Task: estimate the r²SCAN result for Nb2RhPd6 (space group C2/m).
Answer: states at the Fermi level per eV per atom of its element (Nb 4d) 0.91, states at the Fermi level per eV per atom of its element (Rh 4d) 0.56 and states at the Fermi level per eV per atom of its element (Pd 4d) 0.33

Task: estimate the r²SCAN result for Zn16MgY2 (space group R3m).
Answer: states at the Fermi level per eV per atom of its element (Y 4d) 0.69 and states at the Fermi level per eV per atom of its element (Zn 3d) 0.005

Q: What does r²SCAN give for Ca2Zn6In (space group P-3m1)?
A: The states at the Fermi level per eV per atom of its element (Ca 3d) is 0.42, the states at the Fermi level per eV per atom of its element (Zn 3d) is 0.006, the states at the Fermi level per eV per atom of its element (In 5s) is 0.037 and the states at the Fermi level per eV per atom of its element (In 5p) is 0.43.

Q: What does r²SCAN give for SnPd2Y (space group P6_3/mmc)?
A: The states at the Fermi level per eV per atom of its element (Y 4d) is 0.56, the states at the Fermi level per eV per atom of its element (Pd 4d) is 0.17, the states at the Fermi level per eV per atom of its element (Sn 5s) is 0.025 and the states at the Fermi level per eV per atom of its element (Sn 5p) is 0.59.

Q: What does r2SCAN+U give for Np2ThF11 (space group Ibam)?
A: The states at the Fermi level per eV per atom of its element (Th 6d) is 0.005, the states at the Fermi level per eV per atom of its element (Th 5f) is 0.007, the states at the Fermi level per eV per atom of its element (Np 6d) is 0.019, the states at the Fermi level per eV per atom of its element (Np 5f) is 2.39 and the states at the Fermi level per eV per atom of its element (F 2p) is 0.028.

Q: What does r²SCAN give for Ti3Ag (space group Pm-3n)?
A: The states at the Fermi level per eV per atom of its element (Ti 3d) is 1.21 and the states at the Fermi level per eV per atom of its element (Ag 4d) is 0.11.

Q: What does r²SCAN give for Ru5Ta2Ge (space group Pbam)?
A: The states at the Fermi level per eV per atom of its element (Ta 5d) is 0.20, the states at the Fermi level per eV per atom of its element (Ru 4d) is 0.66, the states at the Fermi level per eV per atom of its element (Ge 4s) is 0.031 and the states at the Fermi level per eV per atom of its element (Ge 4p) is 0.14.

Q: What does r²SCAN give for RuUSb (space group P-62m)?
A: The states at the Fermi level per eV per atom of its element (U 6d) is 0.31, the states at the Fermi level per eV per atom of its element (U 5f) is 1.25, the states at the Fermi level per eV per atom of its element (Ru 4d) is 0.21, the states at the Fermi level per eV per atom of its element (Sb 5s) is 0.011 and the states at the Fermi level per eV per atom of its element (Sb 5p) is 0.099.

Q: What does r²SCAN give for Zn4Ag2Cu3 (space group C2/m)?
A: The states at the Fermi level per eV per atom of its element (Cu 3d) is 0.075, the states at the Fermi level per eV per atom of its element (Ag 4d) is 0.042 and the states at the Fermi level per eV per atom of its element (Zn 3d) is 0.005.

Q: What does r²SCAN give for InCo2Sc (space group Pmma)?
A: The states at the Fermi level per eV per atom of its element (Sc 3d) is 0.53, the states at the Fermi level per eV per atom of its element (Co 3d) is 0.61, the states at the Fermi level per eV per atom of its element (In 5s) is 0.027 and the states at the Fermi level per eV per atom of its element (In 5p) is 0.20.

Q: What does r²SCAN give for LaB2C (space group Pbam)?
A: The states at the Fermi level per eV per atom of its element (La 5d) is 0.40, the states at the Fermi level per eV per atom of its element (La 4f) is 0.071, the states at the Fermi level per eV per atom of its element (B 2p) is 0.099 and the states at the Fermi level per eV per atom of its element (C 2p) is 0.083.

Q: What does r²SCAN give for RhNb8Ti2 (space group C2/m)?
A: The states at the Fermi level per eV per atom of its element (Ti 3d) is 1.65, the states at the Fermi level per eV per atom of its element (Nb 4d) is 1.10 and the states at the Fermi level per eV per atom of its element (Rh 4d) is 0.35.